Simulation summary

* [Mn(NH₃)₂(H₂O)₄]²⁺ dissolved in water, octahedral, sextet: B3LYP-D4/C-PCM with no outer waters O-H bond length of the most positive H 0.971 Å, zero-point energy 446.2 kJ/mol, coordination number of Mn 6
* [VF(OH)(H₂O)₄]⁺ in aqueous solution, octahedral, triplet: B3LYP-D4/C-PCM with no outer waters O-H bond length of the most positive H 0.972 Å, zero-point energy 299.0 kJ/mol, coordination number of V 6
* [LaCl(OH)(H₂O)₇]⁺ in aqueous solution, capped square antiprismatic, singlet: B3LYP-D4/C-PCM with no outer waters O-H bond length of the most positive H 0.970 Å, zero-point energy 469.1 kJ/mol, coordination number of La 9
* [VOF₂(OH)(H₂O)]⁻ dissolved in water, distorted trigonal bipyramidal, doublet: B3LYP-D4/C-PCM with no outer waters O-H bond length of the most positive H 0.972 Å, zero-point energy 116.7 kJ/mol, coordination number of V 5
* [CoF₄(OH)(H₂O)]²⁻ dianion in the aqueous phase, octahedral, singlet: B3LYP-D4/C-PCM with no outer waters O-H bond length of the most positive H 0.973 Å, zero-point energy 121.0 kJ/mol, coordination number of Co 6
* [Fe(C₂H₃N₃)(OH)(H₂O)₄]²⁺ dissolved in water, octahedral, sextet, ligand bound by 1 ring N, protonated at ring N; ligand, in any protonation state: 1,2,4-triazole: B3LYP-D4/C-PCM with no outer waters O-H bond length of the most positive H 0.972 Å, zero-point energy 453.9 kJ/mol, coordination number of Fe 6
* [MoO(H₂O)₅]²⁺ dissolved in water, distorted octahedral, singlet: B3LYP-D4/C-PCM with no outer waters O-H bond length of the most positive H 0.973 Å, zero-point energy 335.9 kJ/mol, coordination number of Mo 6
* aqueous [Fe(SO3)(H2O)5]⁺, octahedral, sextet, ligand bound by 1 O; ligand, in any protonation state: sulfite: B3LYP-D4/C-PCM with no outer waters O-H bond length of the most positive H 0.973 Å, zero-point energy 355.9 kJ/mol, coordination number of Fe 6